DFT results

AlHF adsorbed on Al/Ru-terminated RuAl(110) | rev-vdW-DF2 | d<sub>min</sub>(Al–Ru), adsorbate Al to surface Ru: 2.42 Å | shortest aluminum-aluminum bond from adsorbate to surface: 2.87 Å | d<sub>min</sub>(H–Ru), adsorbate H to surface Ru: 1.67 Å | adsorbate Al–F bond length: 1.66 Å | adsorbate Al–H bond length: 2.00 Å